First-principles data

When monoclinic Ni4Ru4Ge3Si5 in Pm, #6 is calculated with PBEsol, the density is 7.939 g/cc, the mean distance to the closest neighbouring atom is 2.355 Å, the unit-cell edge length a is 6.155 Å, the b is 3.017 Å, the lattice parameter c is 11.23 Å and the interaxial angle β in the conventional cell is 90.14 degrees.
We ran PBEsol on orthorhombic ZrSr2GeO6 in Amm2, #38 and found that its density is 5.666 g/cc, its mean distance to the closest neighbouring atom is 2.051 Å, its unit-cell edge length a is 7.750 Å, its b is 5.724 Å, its lattice parameter c is 5.748 Å and its avg. NN distance at the Sr site (5 neighbors) is 2.708 Å.
When trigonal CuMgSrP2 in P3m1, #156 is calculated with PBEsol, the density is 3.851 g/cc, the mean distance to the closest neighbouring atom is 2.578 Å, the unit-cell edge length a is 4.062 Å, the lattice parameter c is 7.164 Å and the avg. NN distance at the P site (4 neighbors) is 2.480 Å.
When orthorhombic Ta2Se5 in Cmmm, #65 is calculated with r²SCAN, the density is 6.321 g/cc, the mean distance to the closest neighbouring atom is 2.502 Å, the unit-cell edge length a is 5.136 Å, the b is 15.56 Å, the lattice parameter c is 4.977 Å and the average Se-site bond length (first coordination sphere) is 2.541 Å.
When tetragonal Ti2SnSr3O9 in P4/mmm, #123 is calculated with PBE, the density is 5.383 g/cc, the mean distance to the closest neighbouring atom is 2.140 Å, the unit-cell edge length a is 4.002 Å, the lattice parameter c is 11.97 Å and the avg. NN distance at the Sn site (6 neighbors) is 2.028 Å.
We ran PBE on BaSrCrBiSe6 in F-43m and found that its density is 5.472 g/cc, its mean distance to the closest neighbouring atom is 2.749 Å, its unit-cell edge length a is 10.52 Å and its average Se-site bond length (first coordination sphere) is 2.463 Å.
We ran PBE on cubic In in Im-3m, #229 and found that its density is 6.876 g/cc, its mean distance to the closest neighbouring atom is 3.303 Å, its unit-cell edge length a is 3.814 Å and its avg. NN distance at the In site (8 neighbors) is 3.303 Å. Experiment gives In (face-centred tetragonal, I4/mmm) a density of 7.31 g/cm³ (293 K).
We ran PBE on InGaP2 in Pmn21 (Pm order with 50% unlike pairs) and found that its density is 4.351 g/cc and its mean distance to the closest neighbouring atom is 2.429 Å.
When hexagonal PbMn6Ge in P-6m2, #187 is calculated with PBEsol, the density is 9.864 g/cc, the mean distance to the closest neighbouring atom is 2.497 Å, the unit-cell edge length a is 5.309 Å, the lattice parameter c is 4.203 Å and the avg. NN distance at the Mn site (12 neighbors) is 2.619 Å.
When cubic MnTiSr2O6 in Fm-3m, #225 (-1.2% (001) biaxial strain) is calculated with LDA, the density is 5.770 g/cc.
When rhombohedral CdBaF2Cl2 in R-3m, #166 is calculated with PBEsol, the density is 4.165 g/cc, the mean distance to the closest neighbouring atom is 2.454 Å, the unit-cell edge length a is 4.968 Å, the lattice parameter c is 20.07 Å and the avg. NN distance at the Cd site (2 neighbors) is 2.360 Å.
When orthorhombic Ru3CoHf2Si4 in C222, #21 is calculated with PBE, the density is 9.184 g/cc, the mean distance to the closest neighbouring atom is 2.449 Å, the unit-cell edge length a is 5.647 Å, the b is 9.428 Å, the lattice parameter c is 5.648 Å and the avg. NN distance at the Ru site (4 neighbors) is 2.339 Å.
We ran PBE on tetragonal ordered Ge0.5Sn0.5O2 in P-4m2, #115 and found that its density is 6.314 g/cc, its mean distance to the closest neighbouring atom is 1.938 Å, its unit-cell edge length a is 3.416 Å, its lattice parameter c is 5.754 Å and its avg. NN distance at the Ge site (4 neighbors) is 1.896 Å.
We ran r²SCAN on hexagonal Sn3CuAg2 in P63/mmc, #194 and found that its density is 8.142 g/cc, its mean distance to the closest neighbouring atom is 2.710 Å, its unit-cell edge length a is 4.284 Å, its lattice parameter c is 16.31 Å and its avg. NN distance at the Ag site (8 neighbors) is 2.844 Å.
When trigonal As3GaN4 in P3m1, #156 is calculated with PBEsol, the density is 4.508 g/cc, the mean distance to the closest neighbouring atom is 1.944 Å, the unit-cell edge length a is 3.046 Å, the lattice parameter c is 16.07 Å and the avg. NN distance at the As site (4 neighbors) is 2.259 Å.
When Ba2CoMoO6 in Fm-3m (+2% biaxial strain in the (001) plane) is calculated with r²SCAN (remark: doubtful: the cells may differ in a second way, such as a distortion that only some of them made, so their differences needn't come from the stated change), the density is 6.579 g/cc, the mean distance to the closest neighbouring atom is 2.125 Å, the shortest bond length from Mo to its first coordination sphere is 1.939 Å, the longest Mo–X distance (X = first-shell neighbor) is 1.941 Å and the strain along the (001) plane normal is -2.501 %.
When CsCl-type MnNi (+2% (001) biaxial strain) is calculated with PBE, the density is 7.496 g/cc, the mean distance to the closest neighbouring atom is 2.539 Å, the shortest bond length from Mn to its first coordination sphere is 2.539 Å, the longest Mn–X distance (X = first-shell neighbor) is 2.539 Å and the strain along the (001) plane normal is -2.877 %.
We ran PBEsol on orthorhombic Al4Cu in Ccce, #68 and found that its density is 3.441 g/cc, its mean distance to the closest neighbouring atom is 2.446 Å, its unit-cell edge length a is 5.506 Å, its b is 10.86 Å, its lattice parameter c is 5.536 Å and its avg. NN distance at the Al site (9 neighbors) is 2.772 Å.
When monoclinic Sn2AuPdAg4 in Pm, #6 is calculated with PBEsol, the density is 11.41 g/cc, the mean distance to the closest neighbouring atom is 2.862 Å, the unit-cell edge length a is 5.046 Å, the b is 4.723 Å, the lattice parameter c is 5.936 Å and the interaxial angle β in the conventional cell is 90.01 degrees.
We ran PBE+D3(BJ) on hexagonal MoVS4 in P-6m2, #187 and found that its density is 4.510 g/cc, its mean distance to the closest neighbouring atom is 2.372 Å, its unit-cell edge length a is 3.147 Å, its lattice parameter c is 11.81 Å and its avg. NN distance at the V site (6 neighbors) is 2.347 Å.
We ran PBEsol on trigonal Zr2SiN3 in P-3m1, #164 and found that its density is 6.707 g/cc, its mean distance to the closest neighbouring atom is 2.091 Å, its unit-cell edge length a is 2.992 Å, its lattice parameter c is 8.064 Å and its avg. NN distance at the Si site (6 neighbors) is 1.994 Å.
We ran r²SCAN on orthorhombic Ga2InP3 in Imm2, #44 and found that its density is 4.382 g/cc, its mean distance to the closest neighbouring atom is 2.388 Å, its unit-cell edge length a is 3.948 Å, its b is 11.87 Å, its lattice parameter c is 5.615 Å and its avg. NN distance at the P site (4 neighbors) is 2.427 Å.
We ran PBEsol on B20 CoSi in P213 (+1% biaxial strain in the (001) plane) and found that its density is 6.708 g/cc, its mean distance to the closest neighbouring atom is 2.310 Å, its shortest bond length from Si to its first coordination sphere is 2.310 Å, its longest Si–X distance (X = first-shell neighbor) is 2.749 Å and its strain along the (001) plane normal is -0.760 %. Experiment gives unstrained CoSi (P213) a density of 6.58 g/cm³.
When Mn6FeCu in Pm-3 is calculated with PBE (remark: doubtful), the density is 8.614 g/cc, the mean distance to the closest neighbouring atom is 2.272 Å, the unit-cell edge length a is 4.424 Å and the avg. NN distance at the Cu site (12 neighbors) is 2.474 Å.